compound & case & functional & remark & result \\
\hline
interstitial H in amorphous In-Ga-Zn oxide (In:Ga:Zn = 4:2:3) & 168-atom sample no. 3 & HISS & a learned potential made the glass; the activation energy is too high, to judge by measurements; corrected for the glass's own relaxation & minimax barrier for long-range diffusion starting at the lowest-energy site, charge state +1 1.51 eV \\
AlH2(N(CH3)3)(a) → AlH2(a) + N(CH3)3(a) on mixed Al/Co-terminated CoAl (110) & - & RPBE//rev-vdW-DF2 & this method puts whole depositions too far uphill & reaction energy E_rxn, non-interacting separate adsorbates 0.33 eV \\
dissociation of adsorbed B2 into 2 adsorbed B atoms on Ni/Si-terminated NiSi(111) & - & rev-vdW-DF2 & this method missed its lab check; the saddle has no imaginary mode on a rigid slab; the barrier may be too low, as DFT didn't follow the whole path & activation energy from the adsorbed reactant 0.49 eV \\
amorphous phase of In-Ga-Zn-O with 1:3:6 cation stoichiometry & Zn atom (neighbours O at 1.94, 1.95, 1.98 and 2.18 Å; nearest metal Ga at 2.78 Å; 2.96 Å from the defect) at interstitial H (charge 0; as H on metal; nearest metals Zn at 1.8 Å, Ga at 2.8 Å, Zn at 2.9 Å, Zn at 3.0 Å and Zn at 3.2 Å) & HSE06 on r2SCAN geometries & a learned potential made the glass; the structure isn't a minimum in HSE06; the isotropic part lacks core polarization; this form is never the stable one in HSE06 & isotropic value of the ⁶⁷Zn hyperfine A tensor -4.8 MHz; principal value of A(⁶⁷Zn) with the smallest magnitude -4.7 MHz; intermediate-magnitude principal value of the ⁶⁷Zn hyperfine tensor -4.8 MHz; largest-magnitude ⁶⁷Zn A-tensor principal component -4.8 MHz \\
a polycrystalline C11b WSi2 interconnect line with a 0.5 nm nonconducting liner & trench twice as deep as wide, 295 K, diffuse walls, grains as long as the conductor is wide & PBEsol with spin–orbit coupling + a Boltzmann-Landauer line model & not checked against measurements; some of the line model's inputs missed their lab checks; the grain boundaries' resistance may depend on the cell; the grain boundaries' resistance may not be converged; another form of a grain boundary would change it & line resistance (8 nm trench width) 28300 Ω/μm; line resistance (10 nm trench width) 13800 Ω/μm; line resistance (15 nm trench width) 3870 Ω/μm; line resistance (20 nm trench width) 1610 Ω/μm; line resistance (50 nm trench width) 110 Ω/μm \\
bismuth-doped germanium (Fd-3m) with a substitutional dopant concentration of 3.4×10²⁰ cm⁻³ (0.781 at.%) & periodic array of neutral dopants, at the undoped r2SCAN lattice, site symmetry -43m & r2SCAN meta-GGA & not checked against measurements & mean nearest-neighbour distance of bismuth 2.690 Å; off-site displacement of the bismuth atom 0.00 Å; mean radius R_1 of the replaced atom's first coordination shell in the dopant-free host 2.458 Å \\
aqueous scission of the hafnium–oxygen bond in Hf(OH)3-OHf(OH)3 (a molecular model for HfO2) by HF in the presence of H3O⁺ & 3 further explicit waters, etchant at 1 mol/L, its parts already together, a path on which the metal first binds the new group & ωB97M-V/SMD//B3LYP-D4 & this method missed its lab check; the change with temperature is unreliable; the metal has fewer neighbors than in many solids, so may react far more easily than its film; the metal may hold too few waters; ωB97M-V's barriers on metals are below measured ones; forms with a further bridge, which can be much lower, were left out & Gibbs free energy of activation ΔG‡ at 80 °C for the greatest climb from the reactants or any previously reached minimum 68.4 kJ mol⁻¹; log10 of the Eyring rate constant per bond (s⁻¹) at 80 °C and 1 M preassociated etchant 2.7 \\
bromellite (BeO) & Si incorporated on the Be sublattice, neutral, 1e20 defects/cm³ & HSE06 (partly with r2SCAN force constants) + T-matrix and Boltzmann transport & the same calculation in r2SCAN missed its lab check & avg. phonon-defect scattering rate (ΔIFC only, f = 3 THz) 28 ns⁻¹; avg. phonon-defect scattering rate (ΔIFC only, f = 4 THz) 190 ns⁻¹; avg. phonon-defect scattering rate (ΔIFC only, f = 6 THz) 170 ns⁻¹; avg. phonon-defect scattering rate (ΔIFC only, f = 8 THz) 150 ns⁻¹; avg. phonon-defect scattering rate (ΔIFC only, f = 12 THz) 130 ns⁻¹; avg. phonon-defect scattering rate (ΔIFC only, f = 16 THz) 140 ns⁻¹ \\
Be on B's site in free-standing monolayer h-BN & - & HSE06 hybrid DFT & - & stable charge state at midgap Fermi level -1 e; highest stable charge state 0.00 e; most negative thermodynamically stable charge -1 e \\
zinc blende AlN with compensating cation and N vacancies on 2.08% and 2.08% of their respective sites & stress-free, Al47N47 cell & r2SCAN+rVV10 & not checked against measurements & energy difference from the wurtzite phase, E − E_wurtzite 62.7 meV per formula unit \\
α-cristobalite SiO2(101) with 4.9 single silanols per nm² & etch step (*O)3SiF + H2O(g) + H2O(g) → (*O)2SiF(OH) + *OH + H2O(g) (H2O breaking the Si-O back bond, with a second H2O as the proton's relay), 1.63 nm² cell & r2SCAN+rVV10 & - & equilibrium length of the product's new Si-O bond 1.62 Å; equilibrium length of the product's new O-H bond 0.96 Å \\
aluminum replacing hafnium paired with a vacancy of oxygen at the 180-degree domain wall on (010) in polar orthorhombic (Pca21) HfO2 & with the tetragonal pattern kept and the polar layers in register, charge +1, defect at (0, 0, 0) and (-0.25, -0.25, -0.25) of the non-polar parent's cell, 3-fold O site, one defect per 53 Å² of wall & PBEsol on r2SCAN+rVV10 geometries & not checked against measurements; the defect partly reverses its neighbours; uncorrected for its images' field, which can attract the wall & magnitude of ΔE between the domains on either side of the wall 0.680 eV \\